Simulation summary

Formula & Symmetry & Case & Functional & Result \\
\hline
C$_{20}$F$_{18}$ & C2 & - & HSE06+D3 & calculated density 2.188 g/cm^3; average nearest-neighbor distance 1.341 Å; a-axis lattice constant 14.04 Å; cell length b 5.103 Å; c-axis length 13.68 Å; conventional unit-cell parameter β 115.7 degrees \\
α-cristobalite GeO$_2$ & P4$_1$2$_1$2 & +2% strain along the [100] axis, no transverse cell relaxation & PBEsol & E$_{strain}$ 0.645 meV atom⁻¹; uniaxial stress σ (positive in tension) 0.826 GPa \\